Q: What does r²SCAN give for Y2Zn3Sn (Fmmm)?
A: The plasma frequency is 3.48 eV, the rms Fermi velocity is 4.27 ×10⁵ m/s, the resistivity times mean free path is 18.8 ×10⁻¹⁶ Ω m², the lowest plasma frequency is 3.13 eV, the highest plasma frequency is 3.71 eV and the resistivity times mean free path along best axis is 16.0 ×10⁻¹⁶ Ω m².

Q: What does r²SCAN give for Ba₂Pd (Pnnm, orthorhombic)?
A: The plasma frequency is 1.82 eV, the rms Fermi velocity is 4.20 ×10⁵ m/s, the resistivity times mean free path is 63.5 ×10⁻¹⁶ Ω m², the lowest plasma frequency is 1.78 eV, the highest plasma frequency is 1.88 eV and the resistivity times mean free path along best axis is 56.6 ×10⁻¹⁶ Ω m².

Q: What does r²SCAN give for Au₁₂In₃Sn (Pmm2, orthorhombic)?
A: The plasma frequency is 6.80 eV, the rms Fermi velocity is 10.7 ×10⁵ m/s, the resistivity times mean free path is 12.0 ×10⁻¹⁶ Ω m², the lowest plasma frequency is 6.20 eV, the highest plasma frequency is 7.82 eV and the resistivity times mean free path along best axis is 9.56 ×10⁻¹⁶ Ω m².

Task: estimate the r²SCAN result for LaRu₂B₂ (I4/mmm, tetragonal).
Answer: plasma frequency 3.62 eV, rms Fermi velocity 4.42 ×10⁵ m/s, resistivity times mean free path 17.2 ×10⁻¹⁶ Ω m², lowest plasma frequency 2.29 eV, highest plasma frequency 4.13 eV and resistivity times mean free path along best axis 13.3 ×10⁻¹⁶ Ω m²

Q: What does r²SCAN give for Fe₄CoGe₂ (R-3m, rhombohedral)?
A: The plasma frequency is 5.39 eV, the rms Fermi velocity is 5.11 ×10⁵ m/s, the resistivity times mean free path is 10.9 ×10⁻¹⁶ Ω m², the lowest plasma frequency is 4.85 eV, the highest plasma frequency is 5.64 eV and the resistivity times mean free path along best axis is 9.59 ×10⁻¹⁶ Ω m².

Q: What does r²SCAN give for TiPtZn (P-62m, hexagonal)?
A: The plasma frequency is 2.89 eV, the rms Fermi velocity is 3.04 ×10⁵ m/s, the resistivity times mean free path is 19.1 ×10⁻¹⁶ Ω m², the lowest plasma frequency is 2.41 eV, the highest plasma frequency is 3.66 eV and the resistivity times mean free path along best axis is 11.7 ×10⁻¹⁶ Ω m².

Task: estimate the r²SCAN result for WCrSi₂ (P4mm, tetragonal).
Answer: plasma frequency 3.21 eV, rms Fermi velocity 4.32 ×10⁵ m/s, resistivity times mean free path 21.1 ×10⁻¹⁶ Ω m², lowest plasma frequency 2.72 eV, highest plasma frequency 3.43 eV and resistivity times mean free path along best axis 18.8 ×10⁻¹⁶ Ω m²

Task: estimate the r²SCAN result for Ca₂RhGe₂ (P4/mbm, tetragonal).
Answer: plasma frequency 2.66 eV, rms Fermi velocity 4.03 ×10⁵ m/s, resistivity times mean free path 28.7 ×10⁻¹⁶ Ω m², lowest plasma frequency 2.60 eV, highest plasma frequency 2.70 eV and resistivity times mean free path along best axis 28.0 ×10⁻¹⁶ Ω m²

Q: What does r²SCAN give for Ag₂Zn₅Al (Pbam, orthorhombic)?
A: The plasma frequency is 8.02 eV, the rms Fermi velocity is 11.4 ×10⁵ m/s, the resistivity times mean free path is 9.34 ×10⁻¹⁶ Ω m², the lowest plasma frequency is 7.03 eV, the highest plasma frequency is 8.52 eV and the resistivity times mean free path along best axis is 8.06 ×10⁻¹⁶ Ω m².

Task: estimate the r²SCAN result for LaYMg₁₄ (P-6m2, hexagonal).
Answer: plasma frequency 3.38 eV, rms Fermi velocity 4.07 ×10⁵ m/s, resistivity times mean free path 19.3 ×10⁻¹⁶ Ω m², lowest plasma frequency 2.78 eV, highest plasma frequency 3.64 eV and resistivity times mean free path along best axis 16.9 ×10⁻¹⁶ Ω m²

Q: What does r²SCAN give for ScMnCu4 (F-43m)?
A: The plasma frequency is 5.03 eV, the rms Fermi velocity is 5.03 ×10⁵ m/s, the resistivity times mean free path is 10.2 ×10⁻¹⁶ Ω m² and the spin polarisation of current is -23 %.

Task: estimate the r²SCAN result for Pd₃Te₂ (Cmcm, orthorhombic).
Answer: plasma frequency 4.76 eV, rms Fermi velocity 5.74 ×10⁵ m/s, resistivity times mean free path 13.3 ×10⁻¹⁶ Ω m², lowest plasma frequency 3.51 eV, highest plasma frequency 5.52 eV and resistivity times mean free path along best axis 10.4 ×10⁻¹⁶ Ω m²

Task: estimate the r²SCAN result for La₂MnGa₁₀ (I4/mmm, tetragonal).
Answer: plasma frequency 3.39 eV, rms Fermi velocity 5.56 ×10⁵ m/s, resistivity times mean free path 27.1 ×10⁻¹⁶ Ω m², lowest plasma frequency 2.50 eV, highest plasma frequency 3.75 eV and resistivity times mean free path along best axis 23.2 ×10⁻¹⁶ Ω m²

Task: estimate the r²SCAN+rVV10 result for Y₄SbPSe₂ (P2/m, monoclinic).
Answer: plasma frequency 4.12 eV, rms Fermi velocity 6.64 ×10⁵ m/s, resistivity times mean free path 20.2 ×10⁻¹⁶ Ω m², lowest plasma frequency 3.76 eV, highest plasma frequency 4.32 eV and resistivity times mean free path along best axis 18.5 ×10⁻¹⁶ Ω m²

Task: estimate the r²SCAN result for Pt₂Ge₃ (R-3c, rhombohedral).
Answer: plasma frequency 3.17 eV, rms Fermi velocity 5.28 ×10⁵ m/s, resistivity times mean free path 28.4 ×10⁻¹⁶ Ω m², lowest plasma frequency 2.84 eV, highest plasma frequency 3.32 eV and resistivity times mean free path along best axis 26.7 ×10⁻¹⁶ Ω m²

Q: What does r²SCAN give for Mg₃Zn₃Ga₈ (Immm, orthorhombic)?
A: The plasma frequency is 6.34 eV, the rms Fermi velocity is 9.35 ×10⁵ m/s, the resistivity times mean free path is 12.1 ×10⁻¹⁶ Ω m², the lowest plasma frequency is 5.80 eV, the highest plasma frequency is 6.90 eV and the resistivity times mean free path along best axis is 10.7 ×10⁻¹⁶ Ω m².